First-principles data

Ti-Re-Ni compound Ti3ReNi2 (P4/mmm, No. 123), -3% strain applied along the [100] axis
functional: r2SCAN
remark: doubtful
strain energy Es: 7.908 meV atom⁻¹

sodium thorium arsenide (Na2ThAs2) (P-3m1, No. 164), ε_biax = -1.2% in the (11-20) plane
functional: r2SCAN+SOC
strain energy Es: 2.247 meV atom⁻¹
⟨σ∥⟩ (tension positive): -1.160 GPa

magnesium telluride (MgTe) (R-3m, No. 166), +2% strain along the [11-20] axis, no transverse cell relaxation
functional: r2SCAN+D3(BJ)
strain energy Es: 2.270 meV atom⁻¹
applied uniaxial stress (σ > 0 for tension): 1.095 GPa

GeS2 (I-42d, No. 122), ε_biax = +2.4% in the (110) plane
functional: rev-vdW-DF2
remark: doubtful: it relaxed to a cell whose proportions differ from the given one's by over 8%
strain energy Es: 4.553 meV atom⁻¹
⟨σ∥⟩ (tension positive): 1.281 GPa

ordered BeSe0.5Te0.5 (I-42d, No. 122), ε_biax = +2.25% in the (100) plane
functional: vdW-DF-cx
strain energy Es: 6.851 meV atom⁻¹
⟨σ∥⟩ (tension positive): 2.411 GPa

ordered Zr0.5Ti0.5PtSi (P-4m2, No. 115), -2.4% biaxial strain in (100), no Poisson relaxation
functional: MACE-MPA-0+D3(BJ) (machine-learned potential)
strain energy Es: 29.48 meV atom⁻¹
⟨σ∥⟩ (tension positive): -11.89 GPa

Ti-Ag compound TiAg (Pmma, No. 51), ε_biax = +1.2% in the (010) plane
functional: HSE06
remark: doubtful
strain energy Es: 3.124 meV atom⁻¹

titanium indium nitride (Ti3InN) (Pm-3m, No. 221), ε_biax = -1% in the (001) plane
functional: r2SCAN
strain energy Es: -3.556 meV atom⁻¹
⟨σ∥⟩ (tension positive): 1.571 GPa

Cu2ZnGeTe4 (I-4), +2% uniaxial strain along [100], other dimensions held
functional: SevenNet-l3i5 (machine-learned potential)
strain energy Es: 2.109 meV atom⁻¹
applied uniaxial stress (σ > 0 for tension): 1.194 GPa

Zn2SSe (R3m), +1% biaxial strain in the (0001) plane
functional: MACE-MPA-0+D3(BJ) (machine-learned potential)
strain energy Es: 1.843 meV atom⁻¹
⟨σ∥⟩ (tension positive): 1.375 GPa

zinc-blende ZnSe (F-43m), +5.4% shear strain between [110] and [001]
functional: PET-OMat-S (machine-learned potential)
strain energy Es: 8.213 meV atom⁻¹
tangential stress: 2.044 GPa

Al3PAs2 (I-4m2, No. 119), ε_biax = -2% in the (001) plane
functional: SG4
strain energy Es: 6.472 meV atom⁻¹
⟨σ∥⟩ (tension positive): -2.382 GPa

Al3P2As (P3m1, No. 156), +0.75% strain applied along the [1-100] axis
functional: PET-OMAD-S (machine-learned potential)
strain energy Es: 0.433 meV atom⁻¹
applied uniaxial stress (σ > 0 for tension): 0.844 GPa

ruthenium aluminum silicide (Ru2AlSi) (Fm-3m, No. 225), -0.5% strain applied along the [110] axis
functional: PET-OMat-S (machine-learned potential)
strain energy Es: 0.281 meV atom⁻¹
applied uniaxial stress (σ > 0 for tension): -1.390 GPa

In7N2P4As (R3m, No. 160), -2.25% strain applied along the [11-20] axis
functional: r2SCAN
strain energy Es: 3.254 meV atom⁻¹
applied uniaxial stress (σ > 0 for tension): -2.058 GPa

In2AlP2As (P3m1), +0.5% biaxial strain in the (0001) plane
functional: GFN1-xTB (tight binding)
strain energy Es: 0.432 meV atom⁻¹
⟨σ∥⟩ (tension positive): 0.488 GPa